Computed values

| formula | system | method | nearest-neighbour distance dNN of F (neighbour: P), charge +1 [Å] |
|---|---|---|---|
| zinc-blende gallium phosphide | F(i) defect | DD-RSH-CAM | 1.67 |